Compound	Symmetry	Method	Compression modulus [GPa]
GaAl2BAs4	P-42m, #111	DFT (PBE)	75